First-principles data

When tetragonal MgTa4Rh5 (P4/mmm, No. 123) is calculated with r2SCAN, the main component Vzz of the EFG tensor at Mg is 0.03 ×10²¹ V/m².